DFT results

DFT-r2SCAN run on Ta5VCN5 [No. 156] finished: heat of formation = -1.14 eV per atom